## Cr₂In (space group I4/mmm), (110)-oriented surface, 8.5 Å film
DFT-LDA results
vacuum work function: 4.87 eV

## hexagonal close-packed lutetium, (0001)-oriented surface, 10.7 Å film
DFT-LDA results
vacuum work function: 3.63 eV
measured: Lu (hcp, P63/mmc): work function 3.3 eV

## Li5Sn2 (space group R-3m), (0001) surface, 13.2 Å film
GGA-PBE results
vacuum work function: 3.42 eV

## WMo₂ (space group Fmmm), (010)-oriented surface, 4.4 Å film
r2SCAN meta-GGA results
vacuum work function: 4.48 eV

## AgRu (space group P-6m2), (11-20)-oriented surface, 5.4 Å film
GGA-PBEsol results
vacuum work function: 4.66 eV

## 1T-titanium diselenide, 2D sheet, 4 layers
r2SCAN meta-GGA results
vacuum work function: 5.49 eV

## Al₂Cu, thin (100)-oriented layer, about 9 Å thick
GGA-PBE results
vacuum work function: 4.08 eV

## Ge (germanium) (space group P6₃/mmc), (10-10)-oriented surface, 10.3 Å film
SCAN results
remark: doubtful: the cells may differ in a second way, such as a distortion that only some of them made, so their differences needn't come from the stated change
vacuum work function: 4.29 eV
measured: Ge (Fd-3m): work function 4.8 eV (in vacuum)